Computed values

* KAlTeSe in Fmmm: r2SCAN+rVV10 surface energy weighted by Wulff facet area fractions 0.35 J/m^2, percentage area of the main crystallographic form in the equilibrium habit 20 %, equilibrium crystal shape (ECS) flatness 1.28, crystal elongation from the Wulff construction 1.44, ECS sphericity 0.91, energy of formation of a 5 nm nanocrystal -1.040 eV atom⁻¹
* Pt3Bi5Se in P31m: r2SCAN+D4 crystal density 12.44 g cm⁻³, energy above the lowest-energy combination of other phases 51 meV/atom, density of states at the Fermi level 0.42 per eV per atom
* MoTeSe in Pnnm: the study of doping limits (r2SCAN+rVV10, against HSE06's band edges) n-type pinning energy below the CBM -0.96 eV
* InNb2S4 in R-3m: r2SCAN+rVV10 E_form -1.13 eV atom⁻¹
* V2P (divanadium phosphide) in Pnma: DFT-r2SCAN shear modulus G 116 GPa, E-modulus 295 GPa
* Pt4B in P-3m1: DFT-r2SCAN volume 13.8 Å3/atom
* monoclinic zinc tungstate: r2SCAN+rVV10 crystal density 8.00 g cm⁻³, energy above the lowest-energy combination of other phases -74 meV/atom, energy of cohesion 5.76 eV atom⁻¹; vs measured: density 7.872 g/cm³ (sanmartinite, X-ray density)
* beta-indium monoselenide: r2SCAN+rVV10 shear modulus G 15 GPa, E-modulus 38 GPa
* cubic ThTaN3: DFT-HSE06 calculated VBM–CBM gap 0.90 eV
* SrPr2Sc2O7 in Cmc21: r2SCAN+rVV10 crystal density 5.68 g cm⁻³, energy above the lowest-energy combination of other phases 14 meV/atom
* Cr7IrTa8O32 in P1: r2SCAN+U volume 10.9 Å3/atom
* Nb5VO15 in Cc: DFT-r2SCAN volume 11.8 Å3/atom
* alpha-Fe6Ga5: DFT-r2SCAN net spin moment 1.35 Bohr magnetons per atom
* AlSi3As4 in P4332: DFT-HSE06 calculated VBM–CBM gap 1.84 eV
* θ-copper dialuminide (211) surface in I4/mcm: DFT-r2SCAN work function 4.19 eV
* LaCu12Zn5AlGe5Se24 in C2: DFT-HSE06 E_form -0.56 eV atom⁻¹